First-principles data

With PBE+D3(BJ), we obtain for a neutral vacant S site (Va_S) (site 4 of 4) in HfS4Zr [P-3m1] (36 atoms per supercell) (remark: doubtful) a net magnetic moment of the simulation cell (spin only) of 0.105 Bohr magnetons and a maximum spin magnetic moment on a single atom of 0.016 Bohr magnetons.